DFT results

bare Cu(111), reaction Ru(tmm)(CO)3 → Ru(CO)3* + tmm* (Ru(tmm)(CO)3 = tricarbonyl(trimethylenemethane)ruthenium) at a full inhibitor layer of octylphosphonic acid (bound by OctPO3H2 → PC8H18O3* + ½ H2; 5.4 per nm²), 1.48 nm² cell, gas at 10 Pa; transition-state theory on optB88-vdW//r2SCAN+rVV10 (remark: not checked against measurements; a structure isn't fully relaxed; a surface atom is drawn up, over an unknown barrier; from a constrained structure, not a true saddle; its electronic state is in doubt; the inhibitors move aside, over an unknown barrier; with estimated vibrations); Arrhenius activation energy of the reaction from the adsorbed state (250 °C): 4.32 eV; log10 of the rate constant of the reaction from the adsorbed state in s⁻¹ (250 °C): -28.4; log10 of the reaction probability per collision (250 °C): -42.8
bare Ru(0001), reaction Ta(NtBu)(NMe2)3 → C10H26N4Ta* + H* (by C-H scission; Ta(NtBu)(NMe2)3 = (tert-butylimido)tris(dimethylamido)tantalum) at a full inhibitor layer of butanethiol (bound by BuSH → C4H9S* + ½ H2; 5.7 per nm²), less one molecule per cell,, 1.57 nm² cell, gas at 10 Pa; transition-state theory on rev-vdW-DF2//r2SCAN+rVV10 (remark: not checked against measurements; an unconfirmed saddle; with estimated vibrations); Arrhenius activation energy of the reaction from the adsorbed state (250 °C): 2.33 eV; log10 of the rate constant of the reaction from the adsorbed state in s⁻¹ (250 °C): -13.6; log10 of the reverse rate constant in s⁻¹ (250 °C): 8.6; log10 of the reaction probability per collision (250 °C): -28.1
pristine TiN(100), reaction Ru(tmm)(CO)3 → Ru(tmm)(CO)2* + CO* (Ru(tmm)(CO)3 = tricarbonyl(trimethylenemethane)ruthenium) at a full inhibitor layer of isopropanol (bound by iPrOH → C3H7O* + ½ H2; 5.0 per nm²), 1.78 nm² cell, gas at 10 Pa; transition-state theory on rev-vdW-DF2//r2SCAN+rVV10 (remark: not checked against measurements; its electronic state is in doubt; with estimated vibrations); Arrhenius activation energy of the reaction from the adsorbed state (250 °C): 2.33 eV; log10 of the rate constant of the reaction from the adsorbed state in s⁻¹ (250 °C): -11.1; log10 of the forward rate per site in s⁻¹, ignoring the reverse reaction (250 °C): -22.0
bare W(110) slab, reaction Hf(NMe2)4 → C8H23HfN4* + H* (by C-H scission; Hf(NMe2)4 = tetrakis(dimethylamido)hafnium) at a full inhibitor layer of diethyl disulfide (bound by Et2S2 → 2 C2H5S*; 2.7 per nm²), less one molecule per cell,, 1.48 nm² cell, gas at 10 Pa; transition-state theory on optB88-vdW//r2SCAN+rVV10 (remark: not checked against measurements; an unconfirmed saddle; with estimated vibrations); Arrhenius activation energy of the reaction from the adsorbed state (250 °C): 0.58 eV; log10 of the rate constant of the reaction from the adsorbed state in s⁻¹ (250 °C): 3.0; log10 of the reverse rate constant in s⁻¹ (250 °C): 2.9; log10 of the reaction probability per collision (250 °C): -6.3
OH-covered m-HfO2(-111) (terminal hydroxyls: 2.3 nm⁻², bridging hydroxyls: 2.3 nm⁻²), reaction Ru(dmbd)(CO)3 → RuC9H10O3* (in which the surface's O-H bond parts; Ru(dmbd)(CO)3 = tricarbonyl(2,3-dimethylbutadiene)ruthenium), 1.31 nm² cell, gas at 10 Pa; transition-state theory on ωB97M-V//r2SCAN+rVV10 (remark: r2SCAN+rVV10 missed its lab check on sticking probabilities); Arrhenius activation energy of the reaction from the adsorbed state (250 °C): 0.91 eV; log10 of the rate constant of the reaction from the adsorbed state in s⁻¹ (250 °C): 3.0; log10 of the reverse rate constant in s⁻¹ (250 °C): 6.2; log10 of the forward rate per site in s⁻¹, ignoring the reverse reaction (250 °C): -2.1
amorphous SiO2 surface bearing 4.1 OH groups per nm², reaction O-H* + Ru(EtCp)2 → O-Ru(EtCp)* + EtCpH (Ru(EtCp)2 = bis(ethylcyclopentadienyl)ruthenium) at a full inhibitor layer of (tert-butyl)(dimethylamino)dimethylsilane (bound by SiMe2(tBu)(NMe2) + H* → SiC6H15* + C2H7N; 2.1 per nm²), less one molecule per cell,, 1.45 nm² cell, gas at 10 Pa; transition-state theory on HSE06-D3(BJ)//r2SCAN+rVV10 (remark: not checked against measurements; a higher saddle may lie on the way; an unconfirmed saddle; one patch of a glass that a learned potential made; the slab has a lower form; with estimated vibrations); Arrhenius activation energy of the reaction from the adsorbed state (250 °C): 2.77 eV; log10 of the rate constant of the reaction from the adsorbed state in s⁻¹ (250 °C): -15.6; log10 of the reverse rate constant in s⁻¹ (250 °C): 8.9; log10 of the reaction probability per collision (250 °C): -25.5